formula; space group; theory; result
YMgPt4Ga2; R-3m; DFT-r2SCAN; "Y 4d electron count per atom (filled states) 1.9; Y 4d-band center vs. EF (occupied states) -2.59 eV; Pt 5d electron count per atom (filled states) 9.1; Pt 5d-band center vs. EF (occupied states) -3.49 eV; Ga 4s electron count per atom (filled states) 1.2; Ga 4s-band center vs. EF (occupied states) -7.38 eV"
Ni2Zr3Hf2; No. 12; DFT-r2SCAN; "Hf 5d electron count per atom (filled states) 3.0; Hf 5d-band center vs. EF (occupied states) -1.68 eV; Zr 4d electron count per atom (filled states) 3.2; Zr 4d-band center vs. EF (occupied states) -1.84 eV; Ni 3d electron count per atom (filled states) 8.8; Ni 3d-band center vs. EF (occupied states) -2.62 eV"